Au at the Ge position (Au_Ge) in tetragonal GeO2 (charge 0, spin 1/2, about C2h symmetry, nucleus: O with 2 Ge at 1.87 to 1.92 Å and 1 Au at 1.96 Å, 1.96 Å from the atom with the most spin, mean of 2 alike) was studied in HSE06, where its p-projected spin magnetization within the atom's PAW sphere equals 0.010 electrons.